[CCSD(T) with measured sublimation enthalpies] reaction 2 Zn(C2H5)2(g) + MoO2F2(g) → Mo(s) + 2 Zn(C2H5)F(g) + C2H4(g) + 2 CO(g) + 3 H2(g): 298 K reaction enthalpy = 1.96 eV